DFT results

* SrCaCu4Al6 [P6/mmm]: PBEsol energy of mixing from SrCu2Al3 and CaCu2Al3 in the P6/mmm structure 2.132 meV/atom